Compound; Case; Theory; Remark; Ground-state Bader charge of Zr [e]; Zr Bader charge (core-hole state, incl. hole charge) [e]; max–min spread in initial-state Zr 3d5/2 chemical shifts among like atoms [eV]
hydroxylated monoclinic ZrO2(-111), with 4.5 bridging OH per nm²; "surface Zr atom (bonded to 6 O, and to Cl of the adsorbate; 1.6 Å below the adsorbate-free surface's top heavy atom; one of 2 alike) beside intact adsorbed Cl2, coverage 0.75 per nm²"; r2SCAN on r2SCAN+rVV10 geometries; "at best metastable, as a reacted form is lower; a bond of the surface opens"; 2.63; 2.68; 0.32